Q: What does rVV10 give for ScInS3 (P21/m) ([010] axis strained uniaxially by +1.5%) (remark: without LO-TO splitting)?
A: The highest phonon wavenumber at q = 0 (without LO–TO splitting) is 354 cm⁻¹.